DFT results

HSE06 run on O interstitial defect in a low-density amorphous InGaZnO4 network (4.75 g cm⁻³), at a site where it rests at charge 0 as a peroxide ion, with O bonded to Ga at 1.94 Å, Zn at 2.21 Å, and O bonded to Ga at 2.05 Å, In at 2.21 Å (remark: a learned potential made the glass; not checked against measurements, and a related check on crystals missed; a single hole may be bound too weakly; one site in one model; includes a lasting rearrangement of the glass) finished: correlation energy U = -0.25 eV